calcium gallium phosphide (CaGa₂P₂) (space group P6₃/mmc, no. 194), (213̄0) slab | r2SCAN+rVV10 | surface energy 1.09 J/m²
intermetallic TaMo₇ (space group Immm, no. 71), (110) slab | r2SCAN meta-GGA | surface energy 3.17 J/m²